Simulation summary

With ωB97M-V//r²SCAN+rVV10, we obtain for the reaction O-H* + Mo(cht)(CO)3 → O-Mo(CO)3(cht·H)* (Mo(cht)(CO)3 = tricarbonyl(cycloheptatriene)molybdenum) at a full inhibitor layer of trimethoxy(propyl)silane (bound by Si(nPr)(OMe)3 + H* → SiC5H13O2* + CH4O; 2.8 per nm²), less one molecule per cell, on amorphous SiO2 with 4.1×10¹⁴ OH/cm² (1.45 nm² surface unit cell) (remark: not checked against measurements; one patch of a glass that a learned potential made; the slab has a lower form) an energy of the adsorbed products relative to the separated reactants of -0.66 eV. With r²SCAN+rVV10//rev-vdW-DF2, we obtain for Rh(CH2CHCH)(CO)2* → Rh(CO)2* + CH2CHCH* on Rh(111) precovered with 9.9 O atoms/nm² (1.01 nm² surface supercell) (remark: this method puts whole depositions too far uphill; the layer rearranges into a higher form than its reference, and a lower one may exist; the search may have missed a lower arrangement of the layer; the slab's lower magnetic state isn't used) a ΔE of reaction with adsorbates at infinite separation of -0.07 eV. With r²SCAN+rVV10//rev-vdW-DF2, we obtain for the dissociation of adsorbed P2 to 2 adsorbed P atoms on the Si termination of IrSi(011) (cell with b < a < c) (remark: not checked against measurements) a ΔE of reaction with adsorbates at infinite separation of 0.16 eV. Calculations on the reaction MoO2Cl2 → MoO2Cl* + Cl* at a full inhibitor layer of ethanol (bound by EtOH → C2H5O* + H*; 5.1 per nm²) on clean TiSi2(001) with the C54 structure (1.57 nm² surface unit cell) with rev-vdW-DF2//r²SCAN+rVV10 (remark: not checked against measurements; the slab has a lower form) yield an energy of the adsorbed products relative to the separated reactants of -1.23 eV. With rev-vdW-DF2, we obtain for the reaction CpH* → (Cp)* + H* on Si-terminated TiSi(210) (axes b < c < a) (remark: not checked against measurements) a ΔE of reaction with adsorbates at infinite separation of -0.67 eV. With r²SCAN+rVV10//rev-vdW-DF2, we obtain for bromine transfer from adsorbed TaNBr4 to the N-terminated ε-TaN(10-11) surface to form adsorbed TaNBr3 (remark: this method puts whole depositions too far uphill) a ΔE of reaction with adsorbates at infinite separation of -1.44 eV. With RPBE//r²SCAN+rVV10, we obtain for the reaction H2 → H* + H* (on the surface's metal atoms) on ruthenium (0001) surface with an ordered (2×2) oxygen adlayer in hcp hollows at 1/4 monolayer coverage (1.01 nm² surface unit cell) (remark: not checked against measurements) a reaction energy from the separated reactants to the adsorbed products, with the surface annealed of -0.36 eV. With rev-vdW-DF2, we obtain for CH3CH(CH3)NCH(ads) → CH3C(CH3)NCH(ads) + H(ads) on NiSi(111) with mixed Ni/Si termination (remark: not checked against measurements) a ΔE of reaction with adsorbates at infinite separation of -0.09 eV. Calculations on the reaction Zr(CH3)(Cp)* → Zr(Cp)* + CH3* on Si-terminated ZrSi2(021) (axes c < a < b) with rev-vdW-DF2 (remark: this method puts whole depositions too far uphill) yield a ΔE of reaction with adsorbates at infinite separation of -1.12 eV. Calculations on the reaction BH3(g) → BH2* + H* (dissociative adsorption) at the two atoms of one dimer (bare Si and bare Si) on Si(001)-(2×1) with all other surface sites capped by Cl (surface cell area 2.36 nm²) with HSE06-D3(BJ)//r²SCAN+rVV10 with a ωB97M-V cluster correction (remark: not checked against measurements) yield an energy change on going from the separated reactants to the product of -2.23 eV. With rev-vdW-DF2, we obtain for CH3CHCH2(ads) → CH2CHCH2(ads) + H(ads) on CoAl(110) with mixed Al/Co termination (remark: not checked against measurements) a ΔE of reaction with adsorbates at infinite separation of -0.22 eV. With optB88-vdW//r²SCAN+rVV10, we obtain for the reaction AlEt3 → C6H14Al* + H* (by C-H scission; AlEt3 = triethylaluminium) on clean Cu(111) surface (0.88 nm² surface unit cell) (remark: not checked against measurements) a reaction energy from the separated reactants to the adsorbed products, with the surface annealed of -0.58 eV.